First-principles data

Compound	Symmetry	Case	Functional	net magnetic moment μ [Bohr magnetons per atom]	experimental value
Ni2In-type Fe₂Ge	-	-	BLYP	1.15	-
tetragonal MnCuTe₂	#123	-	DFT (PBE)	1.02	-
monoclinic MnAsTe₃	#12	-	DFT-LDA	0.00	-
cubic BaSrRu₂O₆	#225	-	HSE06 hybrid DFT	0.43	-
orthorhombic lanthanum orthoferrite (LaFeO₃)	#74	at p = 3 GPa	DFT-LDA	0.62	LaFeO3 (orthorhombic perovskite, Pnma) at ambient pressure: saturation moment per atom = 0.0088 μB (single crystal, in a saturating field, weak ferromagnetic moment of canted antiferromagnet)
tetragonal Fe₉Pt₂Pd	#123	-	PW91	2.10	-
rhombohedral Al₃V₃P₈	#146	-	LAK	0.57	-
Cr2OTeCl2	Pmm2	-	r²SCAN+rVV10	1.09	-